HSE06 on r2SCAN geometries run on amorphous phase of InGaZnO4 (3 K/ps quench), O atom (bonded to 1 In, 2 Ga and 1 Zn at 1.93 to 2.40 Å), defect-free, quenched sample 4 (remark: such values missed their lab check; a learned potential made the glass) finished: quadrupole coupling C_Q of ¹⁷O = -2.76 MHz